First-principles data

Compound  Symmetry  Method  Highest zone-centre vibration of the computed cell [cm⁻¹]  Energy of mixing from Ba2Se3 and Ba2S3 in the Cmc21 structure [meV/atom]
Ba2SSe2  No. 36  r2SCAN meta-GGA  313.8  -20.07